Q: What does CCSD(T)//ωB97X-D3(BJ) give for gaseous HfBr(NMe2) (name: bromo(dimethylamido)hafnium) (remark: not checked against measurements; the spin-orbit correction may lower a closed shell slightly too much)?
A: The vertical ionization energy is 6.93 eV, the adiabatic ionization energy is 6.68 eV, the vertical electron affinity is 0.45 eV and the adiabatic electron affinity is 0.64 eV.

Q: What does B2GP-PLYP-D3(BJ)//ωB97X-D3(BJ) give for gaseous CH2Ph (name: benzyl radical) (remark: not checked against measurements; spin-contaminated)?
A: The vertical ionization energy is 7.01 eV, the vertical electron affinity is 0.88 eV and the anion vertical detachment energy is 1.02 eV.

Task: estimate the ωB97M-V//ωB97X-D3(BJ) result for gaseous Si(OEt) (name: ethoxosilicon) (remark: not checked against measurements).
Answer: vertical ionization energy 6.43 eV, adiabatic ionization energy 5.91 eV, vertical electron affinity 0.20 eV, adiabatic electron affinity 0.35 eV and anion vertical detachment energy 0.47 eV

Task: estimate the ωB97M-V//ωB97X-D3(BJ) result for gaseous RhO(OH) (name: hydroxooxorhodium) (remark: not checked against measurements).
Answer: vertical ionization energy 9.54 eV, adiabatic ionization energy 9.41 eV, vertical electron affinity 1.94 eV, adiabatic electron affinity 2.34 eV and anion vertical detachment energy 2.64 eV

Q: What does PBE0-D3(BJ)//ωB97X-D3(BJ) give for gaseous Zr(NMe2)2(OH)2 (name: bis(dimethylamido)dihydroxozirconium) (remark: not checked against measurements)?
A: The vertical ionization energy is 7.51 eV and the adiabatic ionization energy is 6.82 eV.

Q: What does PBE0-D3(BJ)//ωB97X-D3(BJ) give for gaseous Ge(OAc)2 (name: bis(acetato)germanium) (remark: not checked against measurements)?
A: The vertical ionization energy is 9.22 eV, the adiabatic ionization energy is 8.53 eV, the adiabatic electron affinity (the anion is rearranged) is 0.74 eV and the anion vertical detachment energy (the anion is rearranged) is 1.93 eV.

Task: estimate the CCSD(T)//ωB97X-D3(BJ) result for gaseous Sn(SH) (name: (sulfanyl)tin) (remark: not checked against measurements).
Answer: vertical ionization energy 7.05 eV, adiabatic ionization energy 7.02 eV, vertical electron affinity 1.03 eV, adiabatic electron affinity 1.18 eV and anion vertical detachment energy 1.24 eV

Q: What does PBE0-D3(BJ)//ωB97X-D3(BJ) give for gaseous PdOCl (name: chlorooxopalladium) (remark: not checked against measurements)?
A: The vertical ionization energy is 10.65 eV, the adiabatic ionization energy is 10.64 eV, the vertical electron affinity is 3.11 eV, the adiabatic electron affinity is 3.17 eV and the anion vertical detachment energy is 3.24 eV.

Task: estimate the r²SCAN-D4//ωB97X-D3(BJ) result for gaseous GeEtCl (name: chloro(ethyl)germanium) (remark: not checked against measurements).
Answer: vertical ionization energy 8.62 eV, adiabatic ionization energy 8.27 eV, vertical electron affinity 0.98 eV, adiabatic electron affinity 1.19 eV and anion vertical detachment energy 1.33 eV

Task: estimate the PBE0-D3(BJ)//ωB97X-D3(BJ) result for gaseous Pd(hfac)2 (name: bis(hexafluoroacetylacetonato)palladium) (remark: not checked against measurements).
Answer: vertical ionization energy 9.34 eV, adiabatic ionization energy 9.28 eV, adiabatic electron affinity 2.66 eV and anion vertical detachment energy 3.85 eV

Q: What does r²SCAN-D4//ωB97X-D3(BJ) give for gaseous BCl(OMe) (name: chloro(methoxo)boron) (remark: not checked against measurements)?
A: The vertical ionization energy is 8.46 eV, the adiabatic ionization energy is 6.74 eV, the vertical electron affinity is 0.21 eV, the adiabatic electron affinity is 0.69 eV and the anion vertical detachment energy is 1.33 eV.

Q: What does CCSD(T)//ωB97X-D3(BJ) give for gaseous GaOI (name: iodooxogallium) (remark: not checked against measurements)?
A: The vertical ionization energy is 10.01 eV, the adiabatic ionization energy is 9.79 eV and the adiabatic electron affinity is 1.84 eV.

Task: estimate the ωB97M-V//ωB97X-D3(BJ) result for gaseous SiHMe (name: hydrido(methyl)silicon) (remark: not checked against measurements).
Answer: vertical ionization energy 8.70 eV, adiabatic ionization energy 8.30 eV, vertical electron affinity 0.53 eV and anion vertical detachment energy 0.64 eV

Q: What does CCSD(T)//ωB97X-D3(BJ) give for gaseous ZnHF (name: fluorohydridozinc) (remark: not checked against measurements)?
A: The vertical ionization energy is 12.65 eV, the adiabatic ionization energy is 12.17 eV, the adiabatic electron affinity is 0.00 eV and the anion vertical detachment energy is 1.01 eV.

Task: estimate the CCSD(T)//ωB97X-D3(BJ) result for gaseous c-C4H8 (name: cyclobutane).
Answer: vertical ionization energy 11.07 eV and adiabatic ionization energy 9.78 eV

Task: estimate the r²SCAN-D4//ωB97X-D3(BJ) result for gaseous Ta(NtBu)(NMe2)2 (name: (tert-butylimido)bis(dimethylamido)tantalum) (remark: not checked against measurements).
Answer: vertical ionization energy 6.44 eV, adiabatic ionization energy 5.83 eV, vertical electron affinity 0.35 eV, adiabatic electron affinity 0.43 eV and anion vertical detachment energy 0.43 eV

Q: What does PBE0-D3(BJ)//ωB97X-D3(BJ) give for gaseous CClBr3 (name: tribromochloromethane)?
A: The vertical ionization energy is 10.03 eV.

Task: estimate the B2GP-PLYP-D3(BJ)//ωB97X-D3(BJ) result for gaseous MoCpMe(CO) (name: carbonyl(cyclopentadienyl)(methyl)molybdenum) (remark: not checked against measurements; a ground state's spin is unsure).
Answer: vertical ionization energy 7.08 eV, adiabatic ionization energy 6.14 eV, vertical electron affinity 1.25 eV and adiabatic electron affinity 1.48 eV

Task: estimate the ωB97M-V//ωB97X-D3(BJ) result for gaseous SiCl2(py) (name: dichloro(pyridine)silicon) (remark: not checked against measurements).
Answer: vertical ionization energy 8.08 eV, adiabatic ionization energy 7.26 eV, vertical electron affinity 0.71 eV, adiabatic electron affinity 1.23 eV and anion vertical detachment energy 1.58 eV

Task: estimate the CCSD(T)//ωB97X-D3(BJ) result for gaseous Si(nPr)(OMe) (name: methoxo(propyl)silicon) (remark: not checked against measurements).
Answer: vertical ionization energy 8.19 eV, adiabatic ionization energy 7.73 eV, adiabatic electron affinity 0.17 eV and anion vertical detachment energy 0.35 eV

Task: estimate the PBE0-D3(BJ)//ωB97X-D3(BJ) result for gaseous Ta(vinyl)F4 (name: tetrafluoro(vinyl)tantalum) (remark: not checked against measurements).
Answer: vertical ionization energy 11.10 eV, adiabatic ionization energy 9.67 eV, vertical electron affinity 0.72 eV, adiabatic electron affinity 1.28 eV and anion vertical detachment energy 1.78 eV

Task: estimate the B2GP-PLYP-D3(BJ)//ωB97X-D3(BJ) result for gaseous NCl (name: nitrogen monochloride) (remark: not checked against measurements; spin-contaminated).
Answer: vertical ionization energy 11.25 eV

Task: estimate the B2GP-PLYP-D3(BJ)//ωB97X-D3(BJ) result for gaseous Fe(CO)4(SMe2) (name: tetracarbonyl(dimethyl sulfide)iron) (remark: not checked against measurements; the double hybrid and the other functionals disagree).
Answer: vertical ionization energy 8.77 eV and adiabatic ionization energy 8.28 eV

Q: What does r²SCAN-D4//ωB97X-D3(BJ) give for gaseous CBr2I2 (name: dibromodiiodomethane) (remark: this method's mean absolute error is over its lab check's limit)?
A: The vertical ionization energy is 8.83 eV.